First-principles data

compound, symmetry, system, theory, remark, result
Ba3Hf2O7, #139, temperature: 300, HSE06 hybrid DFT, -, "lattice thermal conductivity along the c axis at room temperature (BTE, HSE06) 2.22 W/m-K"
Sc2TiPt3, Immm, (001) surface, r2SCAN meta-GGA, -, work function 3.64 eV
CoAl3O6, R3, -, r2SCAN meta-GGA, -, incompressibility 259 GPa
ordered Hg0.2Cd0.8S, #119, "temperature: 300, mass of: Hg, mass: 112.4", "Boltzmann equation in r2SCAN, with Hg's mass set to 112.4", -, "r2SCAN Boltzmann-transport lattice thermal conductivity κ_lat at room temperature, averaged over x, y and z, with the mass of one element artificially changed 3.10 W/m-K; largest eigenvalue of κ_lat (r2SCAN, phonon BTE, T = 300 K, one element's mass altered) 3.40 W/m-K; lattice thermal conductivity along the least conductive direction at room temperature (BTE, r2SCAN, one element's atomic mass modified) 2.49 W/m-K; ratio of κph along the most conductive direction to that along the least conductive at room temperature with one element assigned a different mass (Boltzmann transport, r²SCAN meta-GGA) 1.37; mean phonon thermal conductivity of the isotopically pure crystal at room temperature from the Boltzmann transport equation in r2SCAN, with the mass of one element altered 3.16 W/m-K; average phonon linewidth-to-frequency ratio at room temperature from the r2SCAN Boltzmann transport equation with the mass of one element modified 2.06 %"
HfTi2P, Cmcm, -, r2SCAN meta-GGA, -, magnetization M 0.00 μ_B/atom
BCTa2, #63, -, r2SCAN meta-GGA, -, formation energy from the elements -0.74 eV/atom
Ca2TaMoO6, P21/m, -, Boltzmann equation in r2SCAN+U, without scattering by spins, "lattice thermal conductivity anisotropy κ_max/κ_min at room temperature (r2SCAN+U, BTE) 1.07; r2SCAN+U BTE phonon thermal conductivity κph in the direction of poorest heat conduction at room temperature 5.22 W/m-K; average lattice thermal conductivity at room temperature from the Boltzmann transport equation with r2SCAN+U 5.38 W/m-K; average κ_lat (r2SCAN+U, 300 K, grain size 50 nm) 3.4 W/m-K"
Ag2CdS2Se2Si(100) surface, #5, -, r2SCAN meta-GGA, -, γ_surf 0.28 J/m^2
Li2O2Pd, #71, -, Boltzmann equation in r2SCAN, -, "Wigner coherence term as a fraction of the total lattice thermal conductivity at room temperature (r2SCAN, Boltzmann transport) 1.04 %; κL,max/κL,min (r2SCAN, 300 K) 2.8; lattice thermal conductivity along the least conductive direction at room temperature (r2SCAN) 13.34 W/m-K; mean phonon Γ/ω (r2SCAN, 300 K) 1.8 %; BTE-calculated mean phonon thermal conductivity κph at room temperature using the r²SCAN functional 22.47 W/m-K"
InNZr2 MAX phase, -, -, r2SCAN meta-GGA, -, V/N 17.5 Å^3/atom
Nb6Si5, Ibam, (251) surface, r2SCAN meta-GGA, -, γ_surf 2.21 J/m^2
Cu3Ga3SnSe8, P-4, (001) surface, r2SCAN meta-GGA, -, γ_surf 0.52 J/m^2
BaInSn, P3m1, spin-orbit: if heavy, "the Boltzmann equation for a metal (r2SCAN, scaled by Ziman's formula, with PBEsol's spin-orbit correction)", -, Ziman resistivity ρe-ph at T = 77 K 22.71 μΩ cm
As4BeCdSn2, #121, "temperature: 300, mass of: As, mass: 121.8", "Boltzmann equation in r2SCAN+rVV10, with As's mass set to 121.8", -, "wave-like tunneling fraction of the lattice thermal conductivity at room temperature from the Boltzmann transport equation in r2SCAN with the mass of one element altered 0.41 %; four-phonon contribution to the total scattering rate of heat-carrying phonons at room temperature with one element's mass modified (BTE, r2SCAN) 10.6 %; mean free path above which phonons carry half of the heat at room temperature (Boltzmann transport equation, r²SCAN, altered mass for one element) 323.7 nm; lattice thermal conductivity along the a axis at room temperature from the Boltzmann transport equation in r2SCAN with the atomic mass of one element changed 14.09 W/m-K; r2SCAN lattice thermal conductivity κ_lat in the b direction at room temperature from the Boltzmann transport equation with one element's mass altered 14.09 W/m-K; r²SCAN Boltzmann transport lattice thermal conductivity κ_lat along c at room temperature with an artificial mass for one element 11.95 W/m-K"
O7Si2V2, #2, temperature: 300, HSE06 hybrid DFT, without scattering by spins, "maximum directional lattice thermal conductivity κ_lat at room temperature (BTE with HSE06 force constants) 6.52 W/m-K; average lattice thermal conductivity without isotope scattering at room temperature from the Boltzmann transport equation using HSE06 6.38 W/m-K; lattice contribution to the a-axis thermal conductivity at room temperature (HSE06 + BTE) 6.37 W/m-K; κL along b at room temperature (BTE, HSE06) 6.38 W/m-K; lattice thermal conductivity along the c axis at room temperature (BTE, HSE06) 6.29 W/m-K"
Al3Fe7, #12, -, r2SCAN+rVV10, -, rigidity modulus 60 GPa; Young's modulus 160 GPa
N3OTi3, #217, -, r2SCAN meta-GGA, -, V/N 10.7 Å^3/atom
Y3NiGa10, Pmmm, "(102) surface, no spin", r2SCAN meta-GGA, -, γ_surf 1.13 J/m^2
forsterite (magnesium orthosilicate), #62, -, HSE06 hybrid DFT, -, maximum directional lattice thermal conductivity κ_lat at room temperature (BTE with HSE06 force constants) 12.17 W/m-K
Ba2O5Sc2, #55, -, PBE0, -, electronic dielectric constant 3.84; wavenumber of the lowest optical phonon at the Γ point 71 1/cm; highest zone-centre vibrational frequency including the LO shift 739 1/cm
AsNiO3, #1, -, r2SCAN+U, -, "calculated smallest direct band-gap energy Eg,dir 3.33 eV; calculated SOC-corrected band gap 3.14 eV"
Cd2ZnSe3, Imm2, -, r2SCAN meta-GGA, -, crystallographic density Dx 5.48 g/cm3; energy above the convex hull of competing phases 8 meV atom⁻¹; cohesive energy 2.65 eV/atom
orthorhombic barium indate, -, temperature: 300, HSE06 hybrid DFT, -, "lattice thermal conductivity along the c axis at room temperature (BTE, HSE06) 2.68 W/m-K"
BiGaSn2, #122, "wavelength: 555, thickness: 200", r2SCAN meta-GGA, -, optical reflectance for 555 nm light 43 %; localized surface plasmon resonance quality factor −ε1/ε2 at 555 nm 0.00; perceptual lightness L* 72.1; CIELAB a* -1; yellowness (b*) -5; metric chroma (C*) 5